formula, symmetry, case, theory, remark, "hole capture barrier E_b (classical, CCD, initial charge state q = +1) [eV]"
monoclinic ZnGaInO4, "P2/m, #10", "vacant oxygen site (VO), with its cations ordered, on the O site with 3 In + 1 Zn neighbours at a mean 2.12 Å, net spin 0 μB at charge +2 and 1 μB at charge +1, in a metastable form at charge +2", HISS, "one charge is never the lowest (negative U); such barriers missed their lab check, and real ones can be far lower", 1.22